DFT results

alpha-Al2O3 (No. 167), C_Al–Mg_Al, charge +1, spin 1/2, about C1 symmetry, nucleus: Al with 6 O at 1.86 to 1.96 Å, 1.91 Å from the atom with the most spin | DD-PBE0 on HSE06 geometries | aluminum-27 nuclear quadrupole coupling eQV_zz/h 1.87 MHz | net unpaired spin inside the atomic Voronoi polyhedron -0.006 electrons
AlN, Ca_Al–Ti_Al, charge +1, spin 1/2, about C1 symmetry, nucleus: Al with 4 N at 1.85 to 1.90 Å, 1.9 Å from the atom with the most spin, the higher in isotropic coupling's size of 2 such | HSE06 | aluminum-27 nuclear quadrupole coupling eQV_zz/h 6.47 MHz | ηQ 0.80 | net unpaired spin inside the atomic Voronoi polyhedron -0.005 electrons | s-orbital spin population in the atom's PAW sphere -0.003 electrons | p contribution to the site's PAW-sphere spin magnetisation -0.006 electrons | d-projected spin magnetization within the atom's PAW sphere 0.003 electrons